| Formula | Space group | Case | Theory | Remark | Result | lab value |
|---|---|---|---|---|---|---|
| Pb3 S2 Te3 Zn2 | Cm | neutral Te-site vacancy (V_Te) (site 2 of 3), 30-atom host supercell, chemical potentials taken from the elemental phases | GGA-PBEsol | - | energy of formation 1.14 eV | - |
| Mo2Cr | P-3m1 | - | LDA | doubtful: it includes the strain energy of another functional's geometry | ΔHf 0.11 eV atom⁻¹ | - |
| Al4 As3 In1 Sb2 | Cm | neutral antisite As on the Al sublattice (As_Al) (next to 2 As and 2 Sb), 30-atom host supercell, chemical potentials taken from the elemental phases | r²SCAN | - | energy of formation 2.05 eV | - |
| Au | Fm-3m | - | vdW-DF-cx | - | DOS near EF (about ±0.4 eV) 0.291 states/eV per atom | - |
| SrZn2GeSi | I4mm | - | r²SCAN+SOC | doubtful: it includes the strain energy of another functional's geometry | ΔHf -0.39 eV atom⁻¹ | - |
| NbMoN2 | P63/mmc | (11-20) surface, 4.3 Å film | LDA | - | DOS near EF (about ±0.2 eV) 0.885 states/eV per atom | - |
| IrCo₃Ni₂ intermetallic | P3m1 | - | HSE06 | - | DOS near EF (about ±0.2 eV) 0.348 states/eV per atom; degree of spin polarisation around EF -30.94 % | - |
| Ce₂Pd₂Cd intermetallic | P4/mbm | (100) slab, 11.5 Å thick layer | GGA-PBEsol | - | E_vac − EF 2.89 eV | - |
| mercury zinc selenide Hg₂Zn₃Se₅ | Cm | - | r²SCANh | - | calculated largest Eg near the Fermi energy 0.767 eV; calculated ε(lowest unoccupied) − ε(highest occupied) 0.767 eV | - |
| nickel zinc mercury germanide Ni₈Zn₃Hg₃Ge₂ | Amm2 | - | OFR2 | - | calculated energy band gap 0.00 eV | - |
| BeY3CrS7 | P63 | neutral Cu interstitial, 24-atom cell | GGA-PBEsol | not the ground state; doubtful: the moment doesn't fit the electron count, so bands are partly filled on this k-mesh | calculated ε(lowest unoccupied) − ε(highest occupied) 0.000 eV | - |
| weissbergite (thallium antimony sulfide) | P1̄ | - | sX-LDA | - | calculated direct band gap 1.788 eV | smallest direct gap 1.69 eV (300 K, reflectivity) |
| Fe₅Ag₃PtNi intermetallic | Pmm2 | - | EAM (force field) | - | GH 41.99 GPa; Young's modulus E in the Hill approximation 114.0 GPa; frequency of the highest optical mode at Γ in the computed cell 231.5 cm^-1; νH 0.357; longitudinal sound velocity vl (polycrystalline) 4.270 km/s; polycrystalline transverse sound velocity 2.014 km/s | - |
| Ca₂Zn₃InGa₄ intermetallic | C222 | - | GGA-PBEsol | - | DOS near EF (about ±0.4 eV) 0.304 states/eV per atom | - |
| yttrium gold oxide YAuO | P4/nmm | (100) slab, 3.8 Å thick layer | HISS+SOC | - | CBM depth below vacuum 3.25 eV | - |
| C40 vanadium disilicide | - | - | GGA-PBEsol | - | calculated energy band gap 0.00 eV | band gap 0 eV (a metal, no gap) |
| V3C2 | Cmcm | - | r²SCAN | - | DOS near EF (about ±0.2 eV) 0.454 states/eV per atom | - |
| Br2 Cl2 Cs2 Pb1(100) surface | I4/mmm | 5.6 Å thick layer | HSE06 | - | CBM depth below vacuum 1.76 eV | - |
| S1 Se1 Sn1 Zn1 | - | substitutional Br on the Se site (Br_Se) in a sheet, 11.1% Br doping | HSE06 | - | calculated largest Eg near the Fermi energy 1.610 eV; maximum atom-resolved spin moment 0.091 μ_B | - |
| ZrTi4N2 | R-3m | - | r²SCAN | - | lattice parameter a 3.005 angstrom; cell length c 37.32 angstrom | - |
| HfZrO4 | I41/amd | (110) surface, 7.1 Å film | MS2 | - | ionization potential (IP) 5.32 eV | - |
| copper hafnium phosphide CuHfP₂ | P4/nmm | (101) slab, 9.9 Å thick layer | r²SCAN+SOC | - | DOS near EF (about ±0.2 eV) 0.402 states/eV per atom | - |
| Mg₅Ag₆Al intermetallic | C2/m | neutral antisite Al on the Ag sublattice (Al_Ag) (next to 6 Ag, 1 Al and 7 Mg), 24 atoms per supercell | r²SCAN | - | DOS near EF (about ±0.4 eV) 0.260 states/eV per atom | - |
| cesium protactinium fluoride Cs₂PaF₇ | C2/c | (001) slab, 10.4 Å thick layer | r²SCAN | - | avg. NN distance rNN 2.338 angstrom; distance between the top and bottom atomic planes of the slab 10.24 angstrom; minimum nearest-neighbour distance 2.119 angstrom | - |
| BaSn2Te3 | P-1 | - | r²SCAN | - | calculated direct band gap 0.858 eV | - |
| C4 Nb1 Si2 W1(112̄0) surface | P3m1 | 4.7 Å thick layer | r²SCAN | - | E_vac − EF 4.33 eV | - |
| SrV2O6 | C2/m | (110) surface, 10.0 Å film | HSE06 | doubtful: the cells may differ in a second way, such as a distortion that only some of them made, so their differences needn't come from the stated change | CBM depth below vacuum 3.30 eV | - |
| Nb₂CoIrPb₂ intermetallic | P4̄m2 | - | GGA-PBEsol | - | ΘD (elastic) 273.9 K | - |
| Mg₄AuSn intermetallic | R3̄m | substitutional Ga on the Mg site (Ga_Mg) (10-fold site), 1 out of 16 | r²SCAN | - | DOS near EF (about ±0.4 eV) 0.354 states/eV per atom | - |
| Ag₃CuIn intermetallic | Pnma | (100) slab, 7.0 Å thick layer | r²SCAN+D3(BJ)-ATM | - | E_vac − EF 4.09 eV | - |
| Ge1 P4 Si1 Zn2 | I4̄ | substitutional B on the Si site (B_Si), 1 out of 4 | LDA | - | calculated largest Eg near the Fermi energy 1.040 eV; calculated ε(lowest unoccupied) − ε(highest occupied) 0.000 eV | - |
| hafnium titanium niobium nitride HfTiNbN₃ | P3m1 | (112̄0) slab, 4.6 Å thick layer | BLYP | - | DOS near EF (about ±0.2 eV) 0.587 states/eV per atom | - |